Simulation summary

formula  space group  system  functional  result
La2PtCu  Amm2  -3.6% biaxial strain in the (100) plane  LAK  density of states within about 0.2 eV of the Fermi level 0.832 states/eV per atom; mean Fermi velocity 4.211 10⁵ m/s
titanium monoarsenide  P-6m2  -3% biaxial strain in the (0001) plane, other dimensions held  HSE06  density of states within about 0.2 eV of the Fermi level 0.207 states/eV per atom; spin polarisation near the Fermi level 11.09 %; largest spin moment on one atom 0.663 μB; energy relative to the unstrained cell 26.14 meV/atom; mean in-plane stress, positive in tension -8.675 GPa
AlAsIn2P2  P-3m1  -  MS0  density of states within about 0.2 eV of the Fermi level 0.397 states/eV per atom
Mg2PdPtSi4Sr2  C222  -  LDA  density of states within about 0.2 eV of the Fermi level 0.313 states/eV per atom
AlNY3  Pm-3m  +1.6% biaxial strain in the (111) plane  HSE06  density of states within about 0.2 eV of the Fermi level 0.363 states/eV per atom; energy relative to the unstrained cell 7.148 meV/atom; mean in-plane stress, positive in tension 3.226 GPa
Hf3N4Ta  Pmm2  +0.75% uniaxial strain along [100]  PBEsol  density of states within about 0.2 eV of the Fermi level 0.308 states/eV per atom; energy relative to the unstrained cell 0.955 meV/atom; uniaxial stress, positive in tension 3.735 GPa
CaGePRh2  I4mm  -  r²SCAN+rVV10  density of states within about 0.2 eV of the Fermi level 0.490 states/eV per atom
Ba2MnO3  Immm  -  HSEsol  density of states within about 0.2 eV of the Fermi level 0.096 states/eV per atom; spin polarisation near the Fermi level 50.56 %; largest spin moment on one atom 3.082 μB
Sc4NSe3  Cmmm  -  WC  density of states within about 0.2 eV of the Fermi level 0.401 states/eV per atom
AuInNi  F-43m  on the lattice of AuAgIn  BEEF-vdW  density of states within about 0.2 eV of the Fermi level 0.894 states/eV per atom; mean Fermi velocity 4.520 10⁵ m/s; largest spin moment on one atom 0.000 μB
C5Si3Zr2  I-4m2  -  BEEF-vdW  density of states within about 0.2 eV of the Fermi level 0.099 states/eV per atom
Ga2BAlN3Sb  Pm  -  TASK  density of states within about 0.2 eV of the Fermi level 0.056 states/eV per atom
MoP  P-6m2  +1.5% biaxial strain in the (0001) plane, other dimensions held  OFR2  density of states within about 0.2 eV of the Fermi level 0.435 states/eV per atom; mean Fermi velocity 5.649 10⁵ m/s; energy relative to the unstrained cell 8.942 meV/atom; mean in-plane stress, positive in tension 6.746 GPa
CuInSb  P4/nmm  on the lattice of AuInSb  PBEsol  density of states within about 0.2 eV of the Fermi level 0.488 states/eV per atom; Drude plasma energy (mean over directions) 7.038 eV; resistivity times mean free path, ρλ (mean over directions) 11.09 10⁻¹⁶ Ω m²; resistivity times mean free path, ρλ (in the basal plane) 10.42 10⁻¹⁶ Ω m²; resistivity times mean free path, ρλ (along c) 12.70 10⁻¹⁶ Ω m²
Ti3AlC  Pm-3m  +2.25% uniaxial strain along [110]  WC  density of states within about 0.2 eV of the Fermi level 0.633 states/eV per atom
KSe8  I-4m2  -  HSE06  density of states within about 0.2 eV of the Fermi level 0.323 states/eV per atom
CN2Ta2Ti4  C2  -  HSE12s  density of states within about 0.2 eV of the Fermi level 0.514 states/eV per atom
Co3HfZn2  P4/mmm  on the lattice of VCo3Zn2  r²SCAN  density of states within about 0.2 eV of the Fermi level 0.440 states/eV per atom
zinc monoselenide  P6_3/mmc  -  r²SCAN+D3(BJ)  density of states within about 0.2 eV of the Fermi level 0.076 states/eV per atom; energy relative to the wurtzite structure 306.9 meV/atom
BCaIr  P-6m2  -  HISS  density of states within about 0.2 eV of the Fermi level 0.304 states/eV per atom; mean Fermi velocity 6.392 10⁵ m/s
C2CrTi  R3m  -  r²SCAN  density of states within about 0.2 eV of the Fermi level 0.069 states/eV per atom
Cd3SSeTe  P3m1  -  WC  density of states within about 0.2 eV of the Fermi level 0.206 states/eV per atom
SiSn2  Imma  -  PBEsol  density of states within about 0.2 eV of the Fermi level 0.108 states/eV per atom
Ag2AlGaZr2  P-6m2  -  r²SCAN  density of states within about 0.2 eV of the Fermi level 0.784 states/eV per atom; Drude plasma energy (mean over directions) 4.398 eV; Drude plasma energy (in the basal plane) 3.173 eV; Drude plasma energy (along c) 6.155 eV; resistivity times mean free path, ρλ (mean over directions) 10.65 10⁻¹⁶ Ω m²; resistivity times mean free path, ρλ (in the basal plane) 20.78 10⁻¹⁶ Ω m²